Compound  Symmetry  Theory  Result
C<sub>12</sub>H<sub>18</sub>Cl<sub>3</sub>NO<sub>2</sub>Si<sub>2</sub>Ti  No. 2  r2SCAN+rVV10  per-atom electron population of the occupied Si(3p) states 1.6; band center ε_3p − E<sub>VBM</sub> of occupied Si states -3.94 eV; per-atom electron population of the occupied C(2p) states 3.1; band center ε_2p − E<sub>VBM</sub> of occupied C states -4.02 eV; per-atom electron population of the occupied O(2p) states 4.1; band center ε_2p − E<sub>VBM</sub> of occupied O states -5.06 eV
La<sub>6</sub>Zn<sub>2</sub>N  No. 14  r2SCAN  per-atom electron population of the occupied La(5d) states 2.2; E<sub>F</sub>-referenced center of mass of the occupied La 5d partial DOS -1.31 eV; per-atom electron population of the occupied La(4f) states 0.1; E<sub>F</sub>-referenced center of mass of the occupied La 4f partial DOS -1.33 eV; per-atom electron population of the occupied Zn(3d) states 9.9; E<sub>F</sub>-referenced center of mass of the occupied Zn 3d partial DOS -7.18 eV
C10H5N3O2  Pna21  r2SCAN+rVV10  per-atom electron population of the occupied C(2p) states 2.7; band center ε_2p − E<sub>VBM</sub> of occupied C states -4.49 eV; per-atom electron population of the occupied H(1s) states 0.7; band center ε_1s − E<sub>VBM</sub> of occupied H states -5.34 eV; per-atom electron population of the occupied O(2p) states 4.4; band center ε_2p − E<sub>VBM</sub> of occupied O states -2.99 eV
C<sub>6</sub>H<sub>6</sub>Cl<sub>3</sub>N<sub>3</sub>O<sub>2</sub>  No. 14  r2SCAN+rVV10  per-atom electron population of the occupied C(2p) states 2.4; band center ε_2p − E<sub>VBM</sub> of occupied C states -5.60 eV; per-atom electron population of the occupied H(1s) states 0.6; band center ε_1s − E<sub>VBM</sub> of occupied H states -6.70 eV; per-atom electron population of the occupied O(2p) states 4.7; band center ε_2p − E<sub>VBM</sub> of occupied O states -2.74 eV
Cs<sub>2</sub>KRuOF<sub>5</sub>  No. 107  r2SCAN  per-atom electron population of the occupied O(2p) states 4.8; band center ε_2p − E<sub>VBM</sub> of occupied O states -3.26 eV; per-atom electron population of the occupied F(2p) states 5.7; band center ε_2p − E<sub>VBM</sub> of occupied F states -4.66 eV
Na4(SeO4)2·3H2O  Fdd2  r2SCAN  per-atom electron population of the occupied H(1s) states 0.4; band center ε_1s − E<sub>VBM</sub> of occupied H states -6.16 eV; per-atom electron population of the occupied Se(4p) states 1.4; band center ε_4p − E<sub>VBM</sub> of occupied Se states -4.87 eV; per-atom electron population of the occupied O(2p) states 5.0; band center ε_2p − E<sub>VBM</sub> of occupied O states -2.08 eV
Ca<sub>2</sub>PdCu<sub>3</sub>Ge<sub>4</sub>  No. 115  r2SCAN  per-atom electron population of the occupied Ge(4p) states 3.3; E<sub>F</sub>-referenced center of mass of the occupied Ge 4p partial DOS -3.11 eV
Sc<sub>5</sub>BiSb<sub>4</sub>  No. 71  r2SCAN+rVV10  per-atom electron population of the occupied Sb(5s) states 1.6; E<sub>F</sub>-referenced center of mass of the occupied Sb 5s partial DOS -9.39 eV; per-atom electron population of the occupied Sb(5p) states 4.0; E<sub>F</sub>-referenced center of mass of the occupied Sb 5p partial DOS -2.56 eV
Mg<sub>7</sub>Zn<sub>5</sub>  No. 12  r2SCAN  per-atom electron population of the occupied Zn(3d) states 10; E<sub>F</sub>-referenced center of mass of the occupied Zn 3d partial DOS -7.71 eV
BaMnSn<sub>2</sub>Br<sub>8</sub>  No. 2  r2SCAN+U+rVV10  per-atom electron population of the occupied Ba(5p) states 6.0; band center ε_5p − E<sub>VBM</sub> of occupied Ba states -12.20 eV; per-atom electron population of the occupied Mn(3d) states 5.2; band center ε_3d − E<sub>VBM</sub> of occupied Mn states -3.40 eV; per-atom electron population of the occupied Sn(5s) states 1.9; band center ε_5s − E<sub>VBM</sub> of occupied Sn states -4.79 eV
La<sub>8</sub>Cu<sub>3</sub>O<sub>16</sub>  No. 1  r2SCAN  per-atom electron population of the occupied O(2p) states 4.8; band center ε_2p − E<sub>VBM</sub> of occupied O states -2.66 eV
KIn<sub>3</sub>I<sub>8</sub>  No. 12  r2SCAN+rVV10  per-atom electron population of the occupied K(3p) states 6.0; band center ε_3p − E<sub>VBM</sub> of occupied K states -13.40 eV; per-atom electron population of the occupied In(5s) states 1.4; band center ε_5s − E<sub>VBM</sub> of occupied In states -4.20 eV; per-atom electron population of the occupied In(5p) states 1.4; per-atom electron population of the occupied I(5p) states 5.3
C<sub>14</sub>H<sub>9</sub>ClN<sub>4</sub>O<sub>2</sub>  No. 4  r2SCAN+rVV10  per-atom electron population of the occupied C(2p) states 2.8; band center ε_2p − E<sub>VBM</sub> of occupied C states -4.98 eV; per-atom electron population of the occupied H(1s) states 0.7; band center ε_1s − E<sub>VBM</sub> of occupied H states -6.01 eV; per-atom electron population of the occupied O(2p) states 4.3; band center ε_2p − E<sub>VBM</sub> of occupied O states -3.99 eV
Sr<sub>2</sub>Mg<sub>3</sub>ZnSn<sub>4</sub>  No. 115  r2SCAN  per-atom electron population of the occupied Zn(3d) states 10; E<sub>F</sub>-referenced center of mass of the occupied Zn 3d partial DOS -7.61 eV; per-atom electron population of the occupied Sn(5s) states 1.7; E<sub>F</sub>-referenced center of mass of the occupied Sn 5s partial DOS -7.49 eV; per-atom electron population of the occupied Sn(5p) states 3.9; E<sub>F</sub>-referenced center of mass of the occupied Sn 5p partial DOS -2.40 eV
Sr2CoUO6  P21/c  r2SCAN+U  per-atom electron population of the occupied O(2p) states 4.9; band center ε_2p − E<sub>VBM</sub> of occupied O states -2.71 eV
CrV(PO<sub>4</sub>)<sub>2</sub>  No. 1  r2SCAN+U  per-atom electron population of the occupied Cr(3d) states 4.0; band center ε_3d − E<sub>VBM</sub> of occupied Cr states -3.93 eV; per-atom electron population of the occupied V(3d) states 3.1; band center ε_3d − E<sub>VBM</sub> of occupied V states -2.48 eV; per-atom electron population of the occupied P(3p) states 1.0; band center ε_3p − E<sub>VBM</sub> of occupied P states -6.98 eV
CsAg<sub>2</sub>ZrCl<sub>8</sub>  No. 2  r2SCAN+rVV10  per-atom electron population of the occupied Cs(5p) states 6.0; E<sub>F</sub>-referenced center of mass of the occupied Cs 5p partial DOS -6.64 eV; per-atom electron population of the occupied Ag(4d) states 9.7; E<sub>F</sub>-referenced center of mass of the occupied Ag 4d partial DOS -2.43 eV; per-atom electron population of the occupied Zr(4d) states 2.4; per-atom electron population of the occupied Cl(3p) states 5.5
Ba<sub>3</sub>Sr<sub>2</sub>Au<sub>2</sub>  No. 12  r2SCAN  per-atom electron population of the occupied Ba(5p) states 6.0; E<sub>F</sub>-referenced center of mass of the occupied Ba 5p partial DOS -14.48 eV; per-atom electron population of the occupied Au(5d) states 9.9; E<sub>F</sub>-referenced center of mass of the occupied Au 5d partial DOS -4.67 eV
HfZr2AuN  P4/mmm, no. 123  r2SCAN  per-atom electron population of the occupied N(2p) states 4.1; E<sub>F</sub>-referenced center of mass of the occupied N 2p partial DOS -5.47 eV
NaH<sub>2</sub>ICl<sub>8</sub>  No. 12  r2SCAN+rVV10  per-atom electron population of the occupied H(1s) states 0.4; band center ε_1s − E<sub>VBM</sub> of occupied H states -4.93 eV; per-atom electron population of the occupied I(5p) states 3.3; per-atom electron population of the occupied Cl(3p) states 5.4; band center ε_3p − E<sub>VBM</sub> of occupied Cl states -1.56 eV
Tutton salt (NH<sub>4</sub>)<sub>2</sub>Be<sub>2</sub>NiF<sub>8</sub>·6H<sub>2</sub>O  -  r2SCAN+U+rVV10  per-atom electron population of the occupied O(2p) states 5.1; band center ε_2p − E<sub>VBM</sub> of occupied O states -3.97 eV; per-atom electron population of the occupied F(2p) states 5.6; band center ε_2p − E<sub>VBM</sub> of occupied F states -3.25 eV
Na<sub>2</sub>SmTbSe<sub>4</sub>  No. 10  r2SCAN+rVV10  per-atom electron population of the occupied Sm(5d) states 1.8; per-atom electron population of the occupied Tb(5d) states 1.8; per-atom electron population of the occupied Se(4p) states 4.9; band center ε_4p − E<sub>VBM</sub> of occupied Se states -1.62 eV
Pd<sub>12</sub>Ag<sub>3</sub>Sb  No. 123  r2SCAN  per-atom electron population of the occupied Pd(4d) states 9.4; E<sub>F</sub>-referenced center of mass of the occupied Pd 4d partial DOS -2.37 eV; per-atom electron population of the occupied Ag(4d) states 9.8; E<sub>F</sub>-referenced center of mass of the occupied Ag 4d partial DOS -4.23 eV; per-atom electron population of the occupied Sb(5s) states 1.6; E<sub>F</sub>-referenced center of mass of the occupied Sb 5s partial DOS -9.93 eV
VSb<sub>3</sub>(PO<sub>4</sub>)<sub>4</sub>  No. 6  r2SCAN+U  per-atom electron population of the occupied P(3p) states 1.1; band center ε_3p − E<sub>VBM</sub> of occupied P states -6.41 eV; per-atom electron population of the occupied O(2p) states 5.0; band center ε_2p − E<sub>VBM</sub> of occupied O states -4.30 eV